Computed values

1. F_O defect in melt-quenched amorphous InGaZnO₄ (quench rate: 3 K/ps), at an O site originally bonded to Ga at 1.84 Å, Ga at 1.86 Å, In at 2.20 Å: DD-PBE0 (remark: a learned potential made the glass; not checked against measurements; one site in one model) reaction energy of filling the O vacancy (negative if favourable) (from ½F2, charge 0 when empty and +1 when filled, Fermi level at the conduction band minimum) -3.76 eV, reaction energy of filling the O vacancy (negative if favourable) (from ½F2, charge +2 when empty and +1 when filled, Fermi level at the conduction band minimum) -6.43 eV
2. substitutional fluorine impurity (F_O) in amorphous In-Ga-Zn-O of composition In:Ga:Zn = 10:1:1, at an O site originally bonded to Ga at 1.87 Å, In at 2.19 Å, In at 2.31 Å: HISS (remark: a learned potential made the glass; not checked against measurements; one site in one model) reaction energy of filling the O vacancy (negative if favourable) (from ½F2, charge 0 when empty and +1 when filled, Fermi level at the conduction band minimum) -5.44 eV, reaction energy of filling the O vacancy (negative if favourable) (from ½F2, charge +2 when empty and +1 when filled, Fermi level at the conduction band minimum) -5.03 eV